Computed values

| compound | space group | case | functional | ML-potential energy change for the most favourable interchange of two atoms (ML-relaxed cells, not DFT-relaxed) [eV] | energy above the parent crystal of the most favorable other chemical ordering, from a machine-learning interatomic potential in cells optimized by it and not by DFT (smallest cells, or any if clearly below the parent) [meV/atom] |
|---|---|---|---|---|---|
| tetragonal LuTaRu4Sn2 | No. 123 | pair: Lu Ta | a learned potential | 0.15 | -3 |